Calculated properties

Mg1 Se2 Zr1 (P63/mmc) was studied in SCAN, where its heat of formation equals -1.40 eV atom⁻¹.

Within vdW-DF-C09, HfPtS4 (P2/m) is found to have an electron band mass of 0.42 m₀.

Within PET-OMat-S+D3(BJ) (machine-learned potential), LiCd2GaSe3S (Cm) (Cm order with 67% unlike pairs) is found to have a mean atomic volume of 24.8 Å3/atom.

CuIn4Sb4S (R3m) (on the lattice of CdIn4Sb4S) was studied in PBEsol, where its D(E) averaged from about 0.2 eV below to about 0.2 eV above EF equals 0.540 states/eV per atom.

Within rigid-ion Morse (force field), inverse spinel Mg2TiO4 (Imma) (-3% biaxial strain in the (010) plane) is found to have a mean atomic volume of 10.6 Å3/atom.

Within r2SCAN+rVV10, Ge1 P4 S7 (P-3m1) is found to have a heat of formation of 0.00 eV atom⁻¹.

Within PET-MAD-S 1.6 (machine-learned potential), As4 Hf3 (C2/m) is found to have a min. optical phonon freq. at Γ (imag. as negative) of 87.46 cm⁻¹.

Al1 Au1 (P21/m) (+0.5% uniaxial strain along [001]) was studied in r2SCAN+rVV10, where its D(E) averaged from about 0.2 eV below to about 0.2 eV above EF equals 0.218 states/eV per atom.